Computed values

We ran ωB97M-V//ωB97X-D3(BJ) on gaseous BCl2(iPr-amd) (name: dichloro(N,N'-diisopropylacetamidinato)borane) (remark: not checked against measurements) and found that its vertical IP is 8.35 eV, its adiabatic ionization energy (AIE) is 8.06 eV, its electron affinity (adiabatic) is 0.10 eV and its first VDE of the corresponding monoanion is 1.55 eV.
We ran CCSD(T)//ωB97X-D3(BJ) on gaseous SnMe(OMe)2 (name: dimethoxo(methyl)tin) (remark: not checked against measurements) and found that its vertical IP is 7.86 eV, its adiabatic ionization energy (AIE) is 6.96 eV, its vertical electron affinity is 1.81 eV, its electron affinity (adiabatic) is 2.49 eV and its first VDE of the corresponding monoanion is 2.97 eV.
We ran CCSD(T)//ωB97X-D3(BJ) on gaseous InCpMe2 (name: (cyclopentadienyl)dimethylindium) (remark: not checked against measurements) and found that its vertical IP is 8.03 eV, its adiabatic ionization energy (AIE) is 7.51 eV, its adiabatic electron affinity (AEA) for forming the rearranged anion is 0.57 eV and its anion VDE (rearranged anion structure) is 1.50 eV.
We ran PBE0-D3(BJ)//ωB97X-D3(BJ) on gaseous WCl5(NEt2) (name: pentachloro(diethylamido)tungsten) (remark: not checked against measurements) and found that its vertical IP is 9.26 eV, its vertical electron affinity is 3.36 eV, its electron affinity (adiabatic) is 3.56 eV and its first VDE of the corresponding monoanion is 3.70 eV.
When gaseous P(iPr)3 (name: triisopropylphosphine) is calculated with r2SCAN-D4//ωB97X-D3(BJ) (remark: this method's mean absolute error is over its lab check's limit), the vertical IP is 7.65 eV.
We ran PBE0-D3(BJ)//ωB97X-D3(BJ) on gaseous Fe(iPr-amd)2 (name: bis(N,N'-diisopropylacetamidinato)iron) (remark: not checked against measurements) and found that its vertical IP is 6.00 eV and its adiabatic ionization energy (AIE) is 5.78 eV.
We ran CCSD(T)//ωB97X-D3(BJ) on gaseous BMe2(NC4H8) (name: dimethyl(pyrrolidino)borane) and found that its vertical IP is 8.80 eV.
When gaseous Te(tBu)Cl (name: (tert-butyl)chlorotellurium) is calculated with r2SCAN-D4//ωB97X-D3(BJ) (remark: not checked against measurements), the vertical IP is 7.89 eV, the adiabatic ionization energy (AIE) is 7.82 eV, the vertical electron affinity is 0.46 eV, the electron affinity (adiabatic) is 1.60 eV and the first VDE of the corresponding monoanion is 2.54 eV.
We ran ωB97M-V//ωB97X-D3(BJ) on gaseous Fe(CO)(NO)2 (name: carbonyldinitrosyliron) (remark: not checked against measurements; unsure, as CCSD(T) disagrees; spin-contaminated) and found that its vertical IP is 8.19 eV.
When gaseous Ta(vinyl)F4 (name: tetrafluoro(vinyl)tantalum) is calculated with CCSD(T)//ωB97X-D3(BJ) (remark: not checked against measurements), the vertical IP is 11.34 eV, the adiabatic ionization energy (AIE) is 9.88 eV, the vertical electron affinity is 0.61 eV, the electron affinity (adiabatic) is 1.23 eV and the first VDE of the corresponding monoanion is 1.69 eV.
When gaseous Zr(NMe2)3(OSiH3) (name: tris(dimethylamido)(siloxo)zirconium) is calculated with r2SCAN-D4//ωB97X-D3(BJ) (remark: not checked against measurements), the vertical IP is 7.23 eV and the adiabatic ionization energy (AIE) is 6.75 eV.
When gaseous AlMe(acac) (name: (acetylacetonato)(methyl)aluminium) is calculated with CCSD(T)//ωB97X-D3(BJ) (remark: not checked against measurements), the vertical IP is 6.09 eV, the adiabatic ionization energy (AIE) is 4.92 eV and the vertical electron affinity is 0.39 eV.